First-principles data

Compound, Space group, System, Functional, Remark, Result
Ca3 In8 Mg3, #12, "point defect V_Mg[0] (next to 6 In and 2 Mg), 28-atom cell", r2SCAN meta-GGA, -, DOS near EF (about ±0.4 eV) 0.323 states/eV per atom
Co1 Ge4 Nb4 Pt3, #6, -, SevenNet-l3i5 (machine-learned potential), -, volume 15.9 Å3/atom
Pt3 Te8, #148, "point defect H_i[0], 33-atom cell", r2SCAN meta-GGA, -, largest atomic shift in the host crystal 0.074 Å
montroydite (mercuric oxide), -, "point defect Bi_Hg, 1 in 16", r2SCAN+D3(BJ), doubtful, length of lattice vector b 5.438 Å
O8 Sr2 Ti3, #12, "point defect Sc_Ti (site 2 of 2), 1 in 6", GGA-PBEsol, -, substitutional energy 1.71 eV
Cr1 Mg3 N4, #31, -, LDA+U, -, calculated largest energy gap near the Fermi level 1.892 eV; calculated HOMO-LUMO gap 1.892 eV
Cu1 Te1 Y2, -, "(010)-oriented film, about 11 Å thick (on the ordered crystal's own axes), with S for the outermost Te", r2SCAN meta-GGA, -, electron work function 2.80 eV
Mo2AsS2, P21/m, "(010) surface, 4.7 Å film", GGA-PBEsol, -, DOS near EF (about ±0.2 eV) 0.587 states/eV per atom
Cd3 La1, #194, -, GGA-PBEsol, -, a 6.834 Å; c-axis lattice parameter 4.922 Å; ρ_calc 7.944 g/cm3; average nearest-neighbor distance ⟨dNN⟩ 3.111 Å; avg. distance from La to its 12 NNs 3.333 Å
RuRh3, P63/mmc, "(0001) surface, 8.6 Å film", HSE06 hybrid DFT, -, DOS near EF (about ±0.2 eV) 1.010 states/eV per atom
Mg2 S2 Te3 Zn3, #8, "point defect V_Zn[0] (site 2 of 3), 30-atom cell, from the pure elements", r2SCAN meta-GGA, -, defect formation enthalpy ΔHf 2.85 eV
Mg2La3In4, C2/m, "(001) surface, 17.2 Å film", PET-MAD-S 1.6 (machine-learned potential), -, surface energy per unit area 0.77 J/m^2
H6 Mg2 Ru1, #225, "point defect V_H[0], 72-atom cell, from the pure elements", vdW-DF-cx, doubtful: it includes the strain energy of another functional's geometry, defect formation enthalpy ΔHf 1.51 eV
Mg5 Y1 (10-10) surface, #155, 8.0 Å film, MEAM (force field), -, surface energy per unit area 1.00 J/m^2
Fe1 Pt2 Zr5 (100) surface, #55, 10.7 Å film, r2SCAN meta-GGA, -, DOS near EF (about ±0.2 eV) 0.750 states/eV per atom
SrBiAs, Cmcm, "neutral Sr vacancy, 30-atom cell", DFT-LDA, doubtful, DOS near EF (about ±0.4 eV) 0.402 states/eV per atom
CoNi2, P-3m1, "(0001) surface, 6.0 Å film", GGA-PBEsol, -, average nearest-neighbor distance ⟨dNN⟩ 2.425 Å; extent of the slab's atomic coordinates along the surface normal 3.938 Å; closest atom–atom distance 2.425 Å
S4 Sn3 Te4 Ti1, #12, "point defect Te_i[0], 36-atom cell", r2SCAN+D3(BJ), -, DOS near EF (about ±0.4 eV) 0.382 states/eV per atom
ordered In0.5Al0.5N, #33, -, GGA-PBEsol, -, volume 12.7 Å3/atom
cubic double perovskite strontium aluminum tantalate, -, -, BEEF-vdW, -, calculated largest energy gap near the Fermi level 3.739 eV; calculated HOMO-LUMO gap 3.739 eV
red lead, #55, "point defect As_Pb (site 1 of 2), 1 in 12", GGA-PBEsol, -, calculated HOMO-LUMO gap 0.000 eV
Pt1 Si2 Y1, #11, "point defect Pt_Si[0] (3-fold site), 32-atom cell", GGA-PBEsol, -, DOS near EF (about ±0.4 eV) 0.350 states/eV per atom
InSn2Te3, P-3m1, -, PET-OMAD-S (machine-learned potential), -, formation energy per atom -0.29 eV/atom
Co1 Mo1 Si1 (110) surface, #216, 5.8 Å film, DFT-LDA, doubtful: it includes the strain energy of another functional's geometry, surface energy per unit area 2.54 J/m^2
Ba2 H2 S1, #164, -, DFT-LDA, -, directional harmonic mean hole mass ⟨1/mh*⟩⁻¹ 0.584 m₀
Al1 Cu1 Ru1, #216, -, HSE06 hybrid DFT, -, calculated largest energy gap near the Fermi level 0.209 eV; calculated HOMO-LUMO gap 0.209 eV
Cu2 Ni4 Pd1, #8, -, BEEF-vdW, -, net magnetic moment μ 0.31 Bohr magnetons per atom
zinc silicate-II, -, "point defect Sn_Zn, 1 in 8", r2SCAN meta-GGA, -, substitutional energy 2.31 eV
Sr3La3ScSe8, R-3m, "neutral Se vacancy (5-fold site), 30-atom cell, from the pure elements", r2SCAN meta-GGA, -, defect formation enthalpy ΔHf 5.06 eV
Bi1 Fe2 Pd9, #123, -, r2SCAN meta-GGA, -, DOS near EF (about ±0.4 eV) 0.675 states/eV per atom; spin polarization near the Fermi level -41.99 %; maximum site-projected spin moment 3.552 μB
Mg2 N3 Nb1, #15, -, HSE06 hybrid DFT, -, conduction-band effective mass 0.60 m₀
ordered Hf0.5Zr0.5Ag, -, "(110)-oriented film, about 7 Å thick, with Nb for the outermost Zr", GGA-PBEsol, -, average nearest-neighbor distance ⟨dNN⟩ 2.807 Å; height difference Δz between the highest and lowest atoms 4.947 Å; dNN between a substituted site and the rest of the film 2.747 Å